## a-GaZnO (Ga:Zn = 1:2), H atom (neighbours Ga at 1.62 Å (which has 3 O), Zn at 1.73 Å (3 O); nearest O at 2.72 and 2.72 Å) at an O vacancy with one H 2.1 Å away (charge +1; as H on metal; the missing O was bonded to 3 Ga; the metals nearest to the vacant site are Ga at 1.9 Å, Ga at 2.2 Å, Ga at 2.4 Å, Zn at 2.6 Å and Zn at 2.7 Å)
LAK on r2SCAN geometries results
remark: such values missed their lab check, which had only other elements; a learned potential made the glass
quadrupole coupling C_Q of ²H: 0.069 MHz
field-gradient asymmetry η: 0.47

## reaction AlH2(Me-amd)* → AlH2* + Me-amd* on Al/Cu-terminated θ-CuAl2(101), Me-amd: N,N'-dimethylacetamidinate
rev-vdW-DF2 results
Al-N distance in the transition state (breaking bond): 2.68 Å
magnitude of the transition state's imaginary frequency (rigid slab): 97 cm-1
net Bader charge on the adsorbate in the transition state: -0.63 e
zero-point correction to the forward barrier: -0.06 eV

## CH on the Al/Cu-terminated η2-CuAl(001) surface, with a the longest and b the shortest cell axis
rev-vdW-DF2 results
net Bader charge on the adsorbate: -1.67 e
work function change on adsorption (one adsorbate per 1.23 nm²): -0.05 eV
highest harmonic wavenumber of the adsorbate: 3011 cm-1

## Ge(111) whose top-layer Ge atoms each carry one H, etch step (*Ge)2GeI2 + I2(g) → (*Ge)GeI3 + *GeI (I2 breaking the Ge-Ge back bond; once the site has reacted with 1 HI), 1.25 nm² cell
RPBE//r2SCAN+rVV10 results
remark: r2SCAN+rVV10 missed its lab check on barriers; a lower path may exist; other bonds change too
activation barrier (from the adsorbed state): 1.37 eV
transition-state energy (relative to the separated reactants): 1.37 eV
overall barrier (largest rise from any state to a later one): 1.37 eV

## clean Si(001)-(2×1) surface, band of the bend of CH bonded to three Si (mixed with the scissor of AsH2 bonded to Si; 3 modes per cell) at the reacting site after the step AsH3(g) → AsH2* + H* (at the two atoms of one dimer (bare Si and bare C)), 2.4 nm² cell
r2SCAN+rVV10 results
remark: the product may have lower forms
share of the named motion in the band: 68 %

## IGZO (InGaZnO4) (space group #10), defect pair of a Hf substitutional on In and an interstitial F atom, with its cations ordered, on the In site with 6 O neighbours at a mean 2.19 Å, net spin 0 μB at charge +2 and 1 μB at charge +1
r²SCAN results
remark: the same atoms are lower as another defect; a lower electronic state was found; one charge would lose its carrier to a band; one vibration describes it poorly; from an extrapolated curve; such barriers missed their lab check, and real ones can be far lower
classical capture barrier from the configuration-coordinate curves (electron capture at charge +2): 0.03 eV

## HF2⁻/NH4⁺ etching of the Si-H bond of the SiH2(GeH3)-H cluster (model for SiGe) in water, 3 further explicit waters, etchant at 1 mol/L, its parts already together, associative path
LC-ωPBE-D3(BJ)/SMD//B3LYP-D4 results
remark: this method missed its lab check
Gibbs energy barrier at 25 °C (largest rise from the reactants or any minimum reached first): 79.6 kJ/mol
log10 of the Eyring rate per bond in s⁻¹ (25 °C, 1 mol/L of preassociated etchant): -1.1

## CH3CH(CH2)NC(CH3)NCH(CH3)CH3 adsorbed on Ni/Si-terminated NiSi(010) (axes b < a < c)
rev-vdW-DF2 results
net Bader charge on the adsorbate: -1.53 e
work function change on adsorption (one adsorbate per 1.73 nm²): -1.04 eV
highest harmonic wavenumber of the adsorbate: 3128 cm-1